Simulation summary

With r2SCAN, we obtain for an ordered alloy with Se on 1 of 16 Ge sites in Ge [Fd-3m] (neutral Ge15Se cell of symmetry F-43m, in shear on (111) along [11-2], other stresses relaxed) a distance between the Ge-Ge neighbours that the load stretches most (at 35.9% shear strain) of 2.565 Å.